DFT results

anatase (TiO2), (110) slab, 5.3 Å film / PBEsol / specific surface energy 1.07 J m⁻²; vs observed: TiO2 (anatase, I41/amd): mean surface energy 0.7 J/m²
PtGe2 (space group Pnnm, #58), (010) slab, 6.3 Å film / rSCAN (remark: doubtful: it includes the strain energy of another functional's geometry) / specific surface energy 1.06 J m⁻²
NbH (space group I4/mmm), (001) surface, 5.9 Å film / LDA (remark: doubtful: it includes the strain energy of another functional's geometry) / specific surface energy 2.93 J m⁻²
YCo2Ge2 (space group I4/mmm, #139), (100) slab, 5.9 Å film / r2SCAN+rVV10 (remark: doubtful: it includes the strain energy of another functional's geometry) / specific surface energy 2.24 J m⁻²
LiCdPtSn (space group F-43m, #216), (110) slab, 9.2 Å film / PBEsol / specific surface energy 0.82 J m⁻²
Ga4AlAs5 (space group Imm2, #44), (100) slab, 8.1 Å film / PBEsol / specific surface energy 0.72 J m⁻²
Sr4MgZnN4 (space group Cmmm, #65), (100) slab, 5.4 Å film / PBEsol / specific surface energy 0.51 J m⁻²
akimotoite (MgSiO3) (space group R-3, #148), (0001) slab, 13.7 Å film / PBEsol (remark: doubtful: it includes the strain energy of another functional's geometry) / specific surface energy 1.08 J m⁻²
Ti2CN (space group P4/mmm, #123), (110) slab, 4.2 Å film / PBE (remark: doubtful: it includes the strain energy of another functional's geometry) / specific surface energy 1.50 J m⁻²
Pd (space group Fm-3m), (001) surface, 15.5 Å film / PBE (remark: doubtful: it includes the strain energy of another functional's geometry) / specific surface energy 1.49 J m⁻²; vs observed: Pd (fcc, Fm-3m): mean surface energy 2.1 J/m²
CuBi (space group P63/mmc, #194), (10-10) slab, 3.8 Å film / PBEsol / specific surface energy 0.45 J m⁻²
Ni2PdSb4 (space group C2/m), (001) surface, 5.3 Å film / PBE (remark: doubtful: it includes the strain energy of another functional's geometry) / specific surface energy 0.17 J m⁻²
MnCoSi (space group Pnma), (001) surface, 10.2 Å film / PBEsol / specific surface energy 2.68 J m⁻²
Sc2GaN3 (space group P-3m1, #164), (10-10) slab, 8.1 Å film / PBEsol / specific surface energy 2.85 J m⁻²
Mn3Si (space group Fm-3m), (110) surface, 8.0 Å film / PET-OMat-S (machine-learned potential) / specific surface energy 2.29 J m⁻²
alpha-ZrSi (space group Pnma, #62), (100) slab, 7.0 Å film / PBEsol (remark: doubtful: it includes the strain energy of another functional's geometry) / specific surface energy 2.62 J m⁻²
Cd2AsCl (space group P3m1), (11-20) surface, 6.7 Å film / PBE / specific surface energy 0.14 J m⁻²
Co2Ni (space group P-3m1, #164), (0001) slab, 12.0 Å film / PBEsol / specific surface energy 2.72 J m⁻²
hcp Au (space group P63/mmc), (0001) surface, 7.3 Å film / LDA (remark: doubtful: it includes the strain energy of another functional's geometry) / specific surface energy 1.12 J m⁻²; vs observed: Au (fcc, Fm-3m): mean surface energy 1.4 J/m²
orthorhombic WP2, (010) slab, 5.6 Å film / PBE (remark: doubtful: it includes the strain energy of another functional's geometry) / specific surface energy 1.37 J m⁻²
TaNbAs2 (space group Imm2, #44), (010) slab, 3.4 Å film / LAK (remark: doubtful: it includes the strain energy of another functional's geometry) / specific surface energy 1.55 J m⁻²
Sr2GaSbO6 (space group I4/m, #87), (100) slab, 11.0 Å film / r2SCAN / specific surface energy 1.39 J m⁻²
ZnO (space group P42/mnm), (100) surface, 8.3 Å film / r2SCAN+D3(BJ) / specific surface energy 0.93 J m⁻²
PbMgSSe (space group R3m, #160), (11-20) slab, 6.0 Å film / PBEsol / specific surface energy 0.62 J m⁻²
CdZn2SSe2 (space group P3m1, #156), (11-20) slab, 4.0 Å film / PBEsol / specific surface energy 0.34 J m⁻²
rutile WO2 (space group P42/mnm, #136), (100) slab, 5.0 Å film / PBE / specific surface energy 1.68 J m⁻²
Cd3SSe2 (space group Imm2), (100) surface, 8.6 Å film / PBEsol (remark: doubtful: it includes the strain energy of another functional's geometry) / specific surface energy 0.43 J m⁻²
CuCrS2 (space group R3m, #160), (11-20) slab, 6.9 Å film / PBEsol / specific surface energy 0.75 J m⁻²
half-Heusler ScAuSn, (110) slab, 6.8 Å film / vdW-DF-C09 (remark: doubtful: it includes the strain energy of another functional's geometry) / specific surface energy 1.65 J m⁻²
Ni2Cu3 (space group C2/m, #12), (001) slab, 4.0 Å film / PBE / specific surface energy 2.26 J m⁻²
CoAuSi2 (space group Pmn21, #31), (010) slab, 11.0 Å film / SevenNet-0 (machine-learned potential) / specific surface energy 0.71 J m⁻²
RhNiAs (space group P4/nmm), (100) surface, 5.3 Å film / PBEsol / specific surface energy 1.76 J m⁻²